DFT results

[r²SCAN] hexagonal Zr5Sb3S [P6_3/mcm], r2SCAN lattice parameters and atomic positions: Fermi velocity averaged over the Fermi surface = 3.94 ×10⁵ m/s
[r²SCAN-D4//ωB97X-D3(BJ)] gaseous HfF2, name: hafnium difluoride (remark: not checked against measurements; the spin-orbit correction may lower a closed shell slightly too much): VIE = 7.84 eV, adiabatic ionisation energy = 7.48 eV, electron affinity at the fixed neutral geometry = 0.82 eV, adiabatic electron affinity (EA_a) = 0.85 eV
[r²SCAN] interstitial O at the asymmetric 70° grain boundary (10 -6 -4 1)/(8 -6 -2 -9) in hcp Ru, site ranked 56 of 137 from the most stable by a learned potential, 0.99 solute atoms per nm²: minimum O-Ru distance = 2.02 Å, Bader charge of the O solute = -1.00 e, V_Vor of solute O = 10.3 Å^3
[GGA-PBEsol] anatase-type TiO2 containing 1 oxygen vacancy and 1 Ti-site Ca for every 8 formula units, minimum-energy configuration among those tried, stress σ = 0, SG Cm, ideal anatase axes a ≤ b (remark: not checked against measurements; the anatase cell is probably only metastable): a = 3.762 Å, b-axis length = 3.821 Å, lattice parameter c = 10.061 Å, V per formula unit = 36.16 Å^3, maximum absolute deviation of the lattice angles α, β, γ from 90° = 0.3 °
[r²SCAN ΔSCF] non-crystalline In–Ga–Zn oxide with [In]:[Ga]:[Zn] = 5:1:3, O atom (of a hydroxyl; neighbours In at 2.09 Å (which has 6 O), In at 2.15 Å (6 O); H at 1.002 Å; 1.0 Å from the defect) at interstitial H (charge +1; as a hydroxyl; nearest metals In at 2.5 Å, In at 2.5 Å, In at 3.0 Å, In at 3.0 Å and In at 3.0 Å) (remark: a learned potential made the glass; without the cell's charged background, about 0.2 eV higher per unit of positive charge): O 1s chemical shift in binding energy, referenced to the average of all O sites in the defect-free film = 0.77 eV
[transition-state theory on optB88-vdW//r²SCAN+rVV10] amorphous TiO2 surface bearing 4.1 OH groups per nm², reaction [C4H9S]* + HfCl4 → Cl* + [C4H9S]HfCl3 at a full inhibitor layer of butanethiol (bound by BuSH + OH* → C4H9S* + H2O; 2.7 per nm²), 1.46 nm² supercell, gas pressure 10 Pa (remark: not checked against measurements; in the adsorbed product the ligand only bridges to the surface; no saddle was found; one patch of a glass that a learned potential made; the product can fall back, so it assumes a further step that takes 1 s; the products lie above the transition state; with estimated vibrations): lg(r_net / s⁻¹) per site, competing pathways excluded, T = 150 °C = -6.1, lg(r_net / s⁻¹) per site, competing pathways excluded, T = 250 °C = -4.4, lg(r_net / s⁻¹) per site, competing pathways excluded, T = 350 °C = -0.5
[HSE] diamond cubic Si [Fd-3m], Ga on a lattice site complexed with B on a lattice site, charge -1, spin 1/2, about C3v symmetry, nucleus: Ga with 1 B at 2.32 Å and 3 Si at 2.42 to 2.43 Å, part of the defect, 2.32 Å from the atom with the most spin (remark: probably depends on the cell's size): atomic spin population (Voronoi partitioning) = 0.113 electrons, Ns↑ − Ns↓ in the atom's PAW sphere = 0.002 electrons, l = 1 component of the spin population in the atom's PAW sphere = 0.116 electrons, Nd↑ − Nd↓ in the atom's PAW sphere = 0.010 electrons
[r²SCAN-D4//ωB97X-D3(BJ)] gas-phase dissociative ionization e⁻ + Mo(EtCp)H2 → MoH2⁺ (rearranged) + EtCp + 2 e⁻ (remark: not checked against measurements): thermochemical threshold at 0 K = 10.53 eV
[r²SCAN+rVV10] β-Si3N4(0001) with surface densities of 6.0 nm⁻² for NH2 and 6.0 nm⁻² for NH, loss peak (mostly the scissor of NH2 bonded to Si) in the infrared difference spectrum (after less before, reacting groups only, field normal to the surface, 20 cm-1 line width) of the step N-H* + SiH3(NiPr2) → N-SiH3* + HNiPr2, 1.5 nm² supercell (remark: not checked against measurements; the product may have lower forms): lost infrared intensity, normalised to one cell and quoted for a single line of matching height = 35 km/mol
[HSE06 on r²SCAN geometries] non-crystalline In–Ga–Zn oxide with [In]:[Ga]:[Zn] = 2:2:1, O atom (bonded to 1 In, 2 Ga and 1 Zn at 1.87 to 2.22 Å), pristine structure from quench run 5 (remark: such values missed their lab check; a learned potential made the glass): C_Q(¹⁷O) = -2.24 MHz
[LAK] cubic Li-Mg-Au-Sn compound LiMgAuSn [F-43m], r2SCAN lattice parameters and atomic positions (remark: the lattice has imaginary phonons at 295 K in one or more functionals): G/A (ballistic) across (001) = 0.224 ×10¹⁵ S/m², G/A (ballistic) across (110) = 0.227 ×10¹⁵ S/m², G/A (ballistic) across (111) = 0.235 ×10¹⁵ S/m²
[LC-ωPBE-D3(BJ)/SMD//B3LYP-D4] the aqueous cleavage of the Si-N bond of Si(NH2)2(OH)-N(SiH3)2 (a cluster model of silicon nitride) by water, 3 further explicit waters, in pure water, associative path (remark: this method missed its lab check; probably overstates the barrier, as another protonated group would leave first; ωB97M-V's Si-N barriers are far below those from measured etch rates): Gibbs free energy barrier at 25 °C (largest rise from the reactants or any preceding minimum, including off-path minima) = 78.1 kJ mol⁻¹, lg(k/s⁻¹) per bond from Eyring theory in pure H2O at 25 °C = -0.9
[LDA on r²SCAN+rVV10 geometries] 180° (11-20) wall in R3c-structured LiNb0.750Ta0.250O3, the Y wall, one random arrangement of 220 sites (remark: not checked against measurements): DW energy = 104 mJ/m², mean barrier for uniform one-step translation of the domain wall without kinks or nuclei = 26 mJ/m²
[ωB97M-V//r²SCAN+rVV10] a-Al2O3 surface, OH coverage 7.2 nm⁻², etch step *Al + *OH + HBr(g) → *Al-Br + H2O(g) (HBr turning OH into H2O), surface unit cell of 1.11 nm² (remark: not checked against measurements; a higher saddle may lie on the way; a lower path may exist; one patch of a glass that a learned potential made; other bonds change too; the saddle covers only a later part of the step; the surface is metastable, as it has a lower form): activation energy referenced to the starting configuration of the path = 0.02 eV, transition-state energy relative to the separated reactants = -0.61 eV
[rev-vdW-DF2] orthorhombic Nb2P (niobium phosphide) [Pmma]: shortest Nb-Nb interatomic distance = 2.821 Å, minimum Nb-P distance = 2.459 Å
[ωB97M-V/SMD//B3LYP-D4 with no outer waters] aqueous equilibrium [La(H2O)9]³⁺ + C2H4O7P2⁴⁻ ⇌ [La(C2H4O7P2)(H2O)5]⁻ + 4 H2O, ligand, in any protonation state: 1-hydroxyethane-1,1-diphosphonate (remark: this method missed its lab check; the method's mean absolute error on like measurements is 8.1 log units): lg K for complex formation at 25 °C = 26.9, standard Gibbs free energy of reaction at 25 °C = -153.5 kJ mol⁻¹